Computed values

At the ωB97M-V/SMD//B3LYP-D4 level, the aqueous cleavage of the Si-N bond of Si(NHSiH3)2(NH2)-NH2 (a cluster model of silicon nitride) by F⁻ (3 further explicit waters, etchant at 1 mol/L, associative path) (remark: this method missed its lab check; the change with temperature is unreliable; ωB97M-V's Si-N barriers are far below those from measured etch rates) shows a Gibbs free energy barrier at 80 °C (largest rise from the reactants or any preceding minimum) of 70.1 kJ/mol and a lg(k/s⁻¹) per bond from Eyring theory at 80 °C and c(etchant) = 1 mol/L of 2.5.
According to ωB97M-V/SMD//B3LYP-D4, the aqueous reaction of the OH⁻ anion with Zn(OH)(H₂O)₂-OZn(OH)(H₂O)₂ (a model cluster for oxides of In, Ga, Zn or Sn, including IGZO and ITO) that breaks the Zn-O bond (3 additional explicit water molecules, 1 M etchant, hydrolysis) (remark: this method missed its lab check; the change with temperature is unreliable; the metal has fewer neighbors than in many solids, so may react far more easily than its film; the metal may hold too few waters; ωB97M-V's barriers on metals are below measured ones; forms with a further bridge, which can be much lower, were left out) has a Gibbs free energy barrier at 80 °C (largest rise from the reactants or any preceding minimum) of 42.3 kJ/mol and a lg(k/s⁻¹) per bond from Eyring theory at 80 °C and c(etchant) = 1 mol/L of 6.6.